Calculated properties

Compound; System; Method; Remark; Initial-state part of the As 3d shift (relative to the perfect crystal) [eV]
zinc-blende gallium arsenide; C-As pair (C_As–As_Ga), charge +1, atom: As with 1 C at 2.01 Å and 3 As at 2.53 Å, part of the defect; r2SCAN ΔSCF; "such values missed their lab check; one k-point can split like atoms by about 0.3 eV"; 2.45